First-principles data

Calculations on an O atom (bonded to 1 In, 1 Ga and 2 Zn; 3.59 Å from the defect) at an O vacancy holding one H (charge +1; as H on metal; the missing O was bonded to 2 In and 1 Ga; nearest metals In at 2.1 Å, In at 2.2 Å, Ga at 2.9 Å, Zn at 3.8 Å and Zn at 4.1 Å) in low-density amorphous InGaZnO4 (5.53 g/cm³) with LAK on r²SCAN geometries (remark: such values missed their lab check; a learned potential made the glass) yield a ¹⁷O QCC (C_Q) of -2.74 MHz.